crystal  symmetry  method  result
SrNiTi(PO4)3  R3  r2SCAN+U  occupation n_2p per O atom 5.0; VBM-referenced center of mass of the occupied O 2p partial DOS -3.11 eV
KPuBr₆  R3̄, rhombohedral  r2SCAN+U  occupation n_3p per K atom 6.0; VBM-referenced center of mass of the occupied K 3p partial DOS -12.07 eV; occupation n_6d per Pu atom 2.5; occupation n_5f per Pu atom 4.9; VBM-referenced center of mass of the occupied Pu 5f partial DOS -1.75 eV; occupation n_4p per Br atom 5.2
AgAuSbTe₃  P2₁/m, monoclinic  r2SCAN+rVV10  occupation n_4d per Ag atom 9.8; E_F-referenced center of mass of the occupied Ag 4d partial DOS -4.49 eV; occupation n_5d per Au atom 9.6; E_F-referenced center of mass of the occupied Au 5d partial DOS -4.60 eV; occupation n_5s per Sb atom 1.9; E_F-referenced center of mass of the occupied Sb 5s partial DOS -9.01 eV
Ca4PdZn3  Pmm2  DFT (r2SCAN)  occupation n_4d per Pd atom 9.7; E_F-referenced center of mass of the occupied Pd 4d partial DOS -3.03 eV; occupation n_3d per Zn atom 10; E_F-referenced center of mass of the occupied Zn 3d partial DOS -7.37 eV